compound & symmetry & system & theory & remark & result \\
\hline
SnGe3Te4 & Pm & -3% biaxial strain in the (001) plane & LAK & doubtful & density of states within about 0.2 eV of the Fermi level 0.069 states/eV per atom \\
TiPbSe$_{2}$Te$_{2}$ & - & sheet, lattice parameters set to TiSnSe$_{2}$Te$_{2}$ values & rVV10 & - & work function 5.33 eV \\
In6GaAs7 & R3m & +1% biaxial strain in the (0001) plane & LDA & - & energy relative to the unstrained cell 2.076 meV/atom; mean in-plane stress, positive in tension 1.209 GPa \\
TiW$_{3}$ & P2/m, no. 10 & - & PBE & - & density 15.48 g/cm³; mean distance to the nearest neighbour 2.723 Å; lattice constant a 2.778 Å; lattice constant b 4.483 Å; lattice constant c 5.249 Å; β of the conventional cell 100.4 ° \\
BiSb$_{3}$Te$_{6}$ & R3m, no. 160 & -3.6% uniaxial deformation along [1-100] & PET-OMat-S+D3(BJ) (machine-learned potential) & - & volume 32.0 Å³/atom \\
ordered SnS$_{1.25}$Te$_{0.75}$ & Cm, no. 8 & +3% (100) biaxial strain, out-of-plane dimension fixed & PBE+D3(BJ) & - & density of states within about 0.4 eV of the Fermi level 0.221 states/eV per atom; energy relative to the unstrained cell 16.35 meV/atom; mean in-plane stress, positive in tension 3.170 GPa \\
Pb2FeO3 & Immm & - & PBE & - & formation energy -0.96 eV/atom \\
ZnCdGaSc3O8 & R3m & on the lattice of ZnCdGaAl3O8 & r2SCAN+D3(BJ) & - & hole mass (harmonic mean over directions) 1.015 m_e \\
TiReS$_{4}$ & P-6m2, no. 187 & under an applied pressure of 1 GPa & rVV10 & - & computed band gap 0.00 eV \\
SbB3N4 & Pm & - & rev-vdW-DF2 & - & volume 9.5 Å³/atom \\
WMoS2Se2 & P-6m2 & - & PBE & doubtful: it includes the strain energy of another functional's geometry & formation energy -0.71 eV/atom \\
Co3Pt2Cu3Al8 & Pmm2 & +2.4% biaxial strain in the (001) plane & vdW-DF-C09 & doubtful: the smearing may have much effect on the result & net magnetic moment 0.04 μB/atom \\